Calculated properties

At the DFT (r2SCAN) level, the Ru-C pair (Ru on Cu's site and interstitial C) in CuAl2 (space group I4/mcm) (θ phase structure, 96-site supercell, 2.39 Å apart, sharing 2 host neighbours, C beside 4 Al) shows a shortest C-Al distance of 1.95 Å.